When the (100) surface of Ni4Nb2O9 [Pbcn] (ending in Ni2O2 over O) is calculated with r2SCAN+U, the sphere-integrated magnetisation of the outermost nickel atoms is 1.59 μ_B.
When the (100) V₅Sb₄ surface [#87] (Sb termination above V) is calculated with r2SCAN meta-GGA, the sphere-integrated magnetisation of the outermost vanadium atoms is 2.00 μ_B.
When the (10-1) surface of monoclinic VTe2 [C2/m] (ending in Te over V) is calculated with r2SCAN+rVV10, the sphere-integrated magnetisation of the outermost vanadium atoms is 1.25 μ_B.
When the (121) MnIr₄ surface [#87] (MnIr₄ termination above MnIr₄) is calculated with r2SCAN meta-GGA, the sphere-integrated magnetisation of the outermost manganese atoms is 4.00 μ_B.
When the (100) surface of CaCu2O3 [Pmmn] (ending in CaCu2O3 over CaCu2O3) is calculated with r2SCAN meta-GGA, the sphere-integrated magnetisation of the outermost copper atoms is 0.39 μ_B.
We ran r2SCAN+rVV10 on the (012) C₂₀H₂₈N₈Na₂NiO₆ surface [#2] (H (out of 3 H) termination above NH (out of CNH), C (out of C₂NH₂), CH, CNH₂ (out of C₂NH₂), OH, C (out of CNH), C₂O, 2 H (out of 3 H) and Na) and found that its sphere-integrated magnetisation of the outermost nickel atoms is 1.61 μ_B.
We ran r2SCAN meta-GGA on the (110) Co₂NbGa surface [#225] (Co₂NbGa termination above Co₂NbGa) and found that its sphere-integrated magnetisation of the outermost cobalt atoms is 1.00 μ_B.
When the (0001) surface plane of molysite (FeCl₃) (3 Cl termination above 2 Fe) is calculated with r2SCAN+U+rVV10, the sphere-integrated magnetisation of the outermost iron atoms is 4.06 μ_B.
When the (010) Cu₂V₂O₇ surface [#2] (O termination above O and Cu₂O) is calculated with r2SCAN meta-GGA, the sphere-integrated magnetisation of the outermost copper atoms is 0.62 μ_B.
We ran r2SCAN meta-GGA on the (011̄2) AgIrF₆ surface [#148] (F termination above 2 F) and found that its sphere-integrated magnetisation of the outermost iridium atoms is 0.81 μ_B.
We ran r2SCAN+U on the (010) Fe₂O₃ surface [#33] (O termination above a half layer of O and Fe) and found that its sphere-integrated magnetisation of the outermost iron atoms is 3.64 μ_B.
When the (101̄4) CoSn(BO₃)₂ surface [#148] (2 O termination above CoSnB₂O₂) is calculated with r2SCAN+U, the sphere-integrated magnetisation of the outermost cobalt atoms is 2.55 μ_B.
We ran r2SCAN+U on the (001) Zn₃V₄(PO₄)₆ surface [#2] (O termination above V, O and P) and found that its sphere-integrated magnetisation of the outermost vanadium atoms is 1.43 μ_B.
We ran r2SCAN+U on the (100) Ni₂SiO₄ olivine surface (Ni termination above 2 O) and found that its sphere-integrated magnetisation of the outermost nickel atoms is 1.58 μ_B.
When the (110) MnFeSi₂O₆ surface [#15] (O termination above Mn) is calculated with r2SCAN+U, the sphere-integrated magnetisation of the outermost manganese atoms is 4.02 μ_B and the sphere-integrated magnetisation of the outermost iron atoms is 3.38 μ_B.
We ran r2SCAN+U on the (110) beta-Mn₂V₂O₇ surface [#12] (O termination above O and Mn) and found that its sphere-integrated magnetisation of the outermost manganese atoms is 4.08 μ_B.
When the (110) BaCoF₅ surface [#19] (a half layer of F termination above F, F, 2 F and BaCoF₂) is calculated with r2SCAN+U, the sphere-integrated magnetisation of the outermost cobalt atoms is 3.02 μ_B.
We ran r2SCAN meta-GGA on the (112̄2) Ca₆FeN₅ surface [#193] (N (out of Ca₂N) termination above N, a half layer of Fe, Ca, 2 Ca, 2 Ca (out of Ca₂N) and N) and found that its sphere-integrated magnetisation of the outermost iron atoms is 0.77 μ_B.
We ran r2SCAN meta-GGA on the (211) Sc₂Co surface [#140] (Co termination above Sc) and found that its sphere-integrated magnetisation of the outermost cobalt atoms is 0.03 μ_B.
When the (111) L21 Ni₂MnIn surface (a half layer of Mn termination above Ni) is calculated with r2SCAN meta-GGA, the sphere-integrated magnetisation of the outermost manganese atoms is 4.03 μ_B and the sphere-integrated magnetisation of the outermost nickel atoms is 0.41 μ_B.
When the (110) Mg₂NiIr₅B₂ surface [#127] (a half layer of Ni termination above MgIr₂) is calculated with r2SCAN meta-GGA, the sphere-integrated magnetisation of the outermost nickel atoms is 1.14 μ_B.
We ran r2SCAN meta-GGA on the (001) BaPr₂MnS₅ surface [#140] (a half layer of BaMn termination above 2 S) (remark: 4f moments left out) and found that its sphere-integrated magnetisation of the outermost manganese atoms is 3.97 μ_B.
When the (010) Ni(O₂)₂F₂ surface [#29] (a half layer of O termination above O, F, Ni, O, OF, OF, O, Ni, F, O, 2 O and O) is calculated with r2SCAN+rVV10, the sphere-integrated magnetisation of the outermost oxygen atoms is 0.58 μ_B and the sphere-integrated magnetisation of the outermost nickel atoms is 1.39 μ_B.
When the (101) surface of Tm2Mn3Si5 [P4/mnc] (ending in Tm2Si2 over 2 Si) is calculated with r2SCAN meta-GGA (remark: 4f moments left out), the sphere-integrated magnetisation of the outermost manganese atoms is 2.88 μ_B.
When the (112̄0) ZrV₆P₄ surface [#187] (P termination above 2 V) is calculated with r2SCAN meta-GGA, the sphere-integrated magnetisation of the outermost vanadium atoms is 1.65 μ_B.
When the (100) YCr₂SiC surface [#63] (YCr₂SiC termination above YCr₂SiC) is calculated with r2SCAN meta-GGA, the sphere-integrated magnetisation of the outermost chromium atoms is 2.22 μ_B.
When the (110) tetragonal MnV₂O₄ surface [#88] (a half layer of Mn termination above 2 O) is calculated with r2SCAN+U, the sphere-integrated magnetisation of the outermost manganese atoms is 3.95 μ_B and the sphere-integrated magnetisation of the outermost vanadium atoms is 1.46 μ_B.
When the (101) tetragonal Fe₂B surface (Fe termination above B) is calculated with r2SCAN meta-GGA, the sphere-integrated magnetisation of the outermost iron atoms is 2.77 μ_B.
When the (001) Sr₂CuMnO₃S surface [#129] (O termination above Sr) is calculated with r2SCAN meta-GGA, the sphere-integrated magnetisation of the outermost manganese atoms is 3.20 μ_B.
We ran r2SCAN meta-GGA on the (101) Mn₂Au surface [#139] (Mn termination above Au) and found that its sphere-integrated magnetisation of the outermost manganese atoms is 4.29 μ_B.
We ran r2SCAN+rVV10 on the (111̄) C₁₄H₂₆Cu₂N₄O₁₀ surface [#2] (H (out of HO) termination above O (out of HO) and H₂O) and found that its sphere-integrated magnetisation of the outermost copper atoms is 0.66 μ_B.
When the (001) MnSnSb₂O₈ surface [#65] (a half layer of MnO₂ termination above SbO₂) is calculated with r2SCAN meta-GGA, the sphere-integrated magnetisation of the outermost manganese atoms is 3.75 μ_B.